Calculated properties

With r2SCAN with spin–orbit coupling, we obtain for holes in HfMo2O8 (space group P-3m1) a Seebeck coefficient at 600 K and a carrier concentration of 1e+18 cm⁻³ of 852 μV/K, a Seebeck coefficient at 600 K and a carrier concentration of 1e+19 cm⁻³ of 653 μV/K, a Seebeck coefficient at 600 K and a carrier concentration of 1e+20 cm⁻³ of 455 μV/K and a Seebeck coefficient at 600 K and a carrier concentration of 1e+21 cm⁻³ of 259 μV/K.

Calculations on hole-type charge carriers in colquiriite-type LiCaGaF6 with HSE06 with spin–orbit coupling (remark: The holes are so heavy that they may hop rather than move in bands, which the calculation assumes) yield a Seebeck coefficient at 600 K and a carrier concentration of 1e+18 cm⁻³ of 958 μV/K, a Seebeck coefficient at 600 K and a carrier concentration of 1e+19 cm⁻³ of 760 μV/K, a Seebeck coefficient at 600 K and a carrier concentration of 1e+20 cm⁻³ of 562 μV/K and a Seebeck coefficient at 600 K and a carrier concentration of 1e+21 cm⁻³ of 364 μV/K.

With HSE06 with spin–orbit coupling, we obtain for hole-type charge carriers in Mo3Te2S4 (space group P3m1, No. 156) a Seebeck coefficient at 600 K and a carrier concentration of 1e+18 cm⁻³ of -2 μV/K, a Seebeck coefficient at 600 K and a carrier concentration of 1e+19 cm⁻³ of -2 μV/K, a Seebeck coefficient at 600 K and a carrier concentration of 1e+20 cm⁻³ of -1 μV/K and a Seebeck coefficient at 600 K and a carrier concentration of 1e+21 cm⁻³ of 14 μV/K.

Calculations on electron carriers in Hg2P2O7·2H2O (space group P-1, No. 2) with r2SCAN with spin–orbit coupling yield a Seebeck coefficient at 600 K and a carrier concentration of 1e+18 cm⁻³ of -499 μV/K, a Seebeck coefficient at 600 K and a carrier concentration of 1e+19 cm⁻³ of -303 μV/K and a Seebeck coefficient at 600 K and a carrier concentration of 1e+20 cm⁻³ of -128 μV/K.